rhombohedral LaInTe₂ [No. 160], +1% uniaxial strain along [11-20] / DFT (r2SCAN) (remark: without LO-TO splitting) / top optical phonon 132 cm-1